First-principles data

crystal	space group	method	formation energy [eV/atom]
Lu1 O8 Sb3	#5	r2SCAN+rVV10	-2.07